DFT results

Crystal & Symmetry & Theory & Lowest optical phonon at the zone centre (negative if imaginary) [cm⁻¹] & Resistivity from phonons at 300 K (in the basal plane) [μΩ cm] & Resistivity from phonons at 300 K (along c) [μΩ cm] & Electron-phonon coupling constant λ & Electrons' mean free path at 300 K [nm] \\
\hline
WMoB & P3m1 & GGA-PBEsol & 177.6 & 14.45 & 8.819 & 0.337 & 9.144 \\